Q: What does B3LYP-D4/C-PCM with 12 explicit outer waters give for aqueous [Mn(HSO4)(H2O)5]⁺ (octahedral, sextet, ligand bound by 1 sulfuryl O, protonated at sulfuryl O; ligand, in any protonation state: sulfate)?
A: The ⟨d(Mn–O_sulfuryl)⟩ is 2.204 Å, the ⟨r(Mn–OH2)⟩ is 2.218 Å, the total number of HBs donated to the outer solvating waters is 10 and the number of hydrogen bonds accepted from outer-sphere water molecules is 5.